Crystal; System; Theory; Remark; Result
reaction Al(C2H5)(Cp)* → Al(Cp)* + C2H5* on Al/Co-terminated CoAl(110); -; harmonic transition-state theory on r2SCAN+rVV10//rev-vdW-DF2; "the same calculation in rev-vdW-DF2 missed its lab check on barriers; the slab's lower magnetic state isn't used"; "log10 k_fwd (s⁻¹) at 200 °C 0.6; log10 k_fwd (s⁻¹) at 300 °C 2.5; log10 k_fwd (s⁻¹) at 400 °C 3.9; log10(k_rev/s⁻¹) at 300 °C, per site at unit coverages 5.0"
reaction Ir(acac)2* → Ir(acac)* + acac* on Al/Ir-terminated IrAl(110); acac: acetylacetonate; harmonic transition-state theory on rev-vdW-DF2; "this method missed its lab check on barriers; DFT didn't follow the whole path"; "log10 k_fwd (s⁻¹) at 200 °C -2.6; log10 k_fwd (s⁻¹) at 300 °C 0.4; log10 k_fwd (s⁻¹) at 400 °C 2.6; log10(k_rev/s⁻¹) at 300 °C, per site at unit coverages -3.5"
Ti(CH3)I3* → TiI3* + CH3* on Al-terminated γ-TiAl(110); -; harmonic transition-state theory on RPBE//rev-vdW-DF2; may include the slab's own magnetism; "log10 k_fwd (s⁻¹) at 200 °C 9.3; log10 k_fwd (s⁻¹) at 300 °C 10.1; log10 k_fwd (s⁻¹) at 400 °C 10.7; log10(k_rev/s⁻¹) at 300 °C, per site at unit coverages 8.0"
the reaction TiF4* + AlH3* → AlH3F* + TiF3* on Al-terminated Al3Ti(110); -; harmonic transition-state theory on rev-vdW-DF2; this method missed its lab check on barriers; "200 °C forward rate constant per site at unit coverages, log10(k/s⁻¹) 2.3; 300 °C forward rate constant per site at unit coverages, log10(k/s⁻¹) 4.2; 400 °C forward rate constant per site at unit coverages, log10(k/s⁻¹) 5.5; log10(k_rev/s⁻¹) at 300 °C, per site at unit coverages 8.7"
reaction MoCp(CO)2(NO)* → Mo(CO)2(NO)* + (Cp)* on Mo(111); -; harmonic transition-state theory on optB88-vdW//rev-vdW-DF2; "the same calculation in rev-vdW-DF2 missed its lab check on barriers; it probably has a faster way to split"; "log10 k_fwd (s⁻¹) at 200 °C 6.8; log10 k_fwd (s⁻¹) at 300 °C 8.0; log10 k_fwd (s⁻¹) at 400 °C 8.9; log10(k_rev/s⁻¹) at 300 °C, per site at unit coverages 5.2; log10 of the reaction probability per gas-surface collision at 300 °C 0.0"
surface step CCHCH2CCCH2CH2CHO* + O* → CCHCH2CCCH2CH2CO* + OH* on the (211) face of iridium; -; harmonic transition-state theory on rev-vdW-DF2; this method missed its lab check on barriers; "200 °C forward rate constant per site at unit coverages, log10(k/s⁻¹) -3.9; 300 °C forward rate constant per site at unit coverages, log10(k/s⁻¹) -0.9; 400 °C forward rate constant per site at unit coverages, log10(k/s⁻¹) 1.2; log10(k_rev/s⁻¹) at 300 °C, per site at unit coverages -3.7"
CH3NH2(a) → CH3NH(a) + H(a) on TiN(100)-N/Ti; -; harmonic transition-state theory on optB88-vdW//rev-vdW-DF2; the same calculation in rev-vdW-DF2 missed its lab check on barriers; "log10 k_fwd (s⁻¹) at 200 °C 2.6; log10 k_fwd (s⁻¹) at 300 °C 4.4; log10 k_fwd (s⁻¹) at 400 °C 5.7; log10(k_rev/s⁻¹) at 300 °C, per site at unit coverages 7.6; log10 of the reaction probability per gas-surface collision at 300 °C -3.4"
reaction AlH(Me-amd)* → Al(Me-amd)* + H* on Ru(0001); Me-amd: N,N'-dimethylacetamidinate; harmonic transition-state theory on optB88-vdW//rev-vdW-DF2; the same calculation in rev-vdW-DF2 missed its lab check on barriers; "log10 k_fwd (s⁻¹) at 200 °C 10.0; log10 k_fwd (s⁻¹) at 300 °C 9.9; log10 k_fwd (s⁻¹) at 400 °C 9.9"